{"formula": "V-Cu-Ga compound V2CuGa", "sg": "P4/mmm, no. 123", "xc": "r2SCAN meta-GGA", "reflectance at 450 nm [%]": 55, "reflectance at 550 nm [%]": 54, "reflectance at 633 nm [%]": 51, "reflectance at 650 nm [%]": 50}